DFT results

Nb-doped MgZnO₂ (Pmc2₁) with 3.12% of the Zn sites replaced by Nb (6.6×10²⁰ cm⁻³), long-range-ordered alloy, regularly spaced neutral dopants, constrained to the pristine r2SCAN cell, no SO coupling / LAK on r2SCAN geometries (remark: not checked against measurements) / share of the conduction band edge on Nb: 11 % / spin splitting of the conduction band edge (minority minus majority): 0.029 eV
niobium-doped β-Ga₂O₃ (C2/m) at a doping level of 6.3×10²⁰ cm⁻³ (1.67% of the gallium sites), periodically repeated neutral dopants, site with 6 O neighbors and point symmetry m, r2SCAN lattice constants of the pristine host, no SOC / DFT (r2SCAN) (remark: not checked against measurements; dopant states pin the Fermi level, so the carrier count is an estimate) / share of the conduction band edge on Nb: 2.0 % / spin splitting of the conduction band edge (minority minus majority): -0.004 eV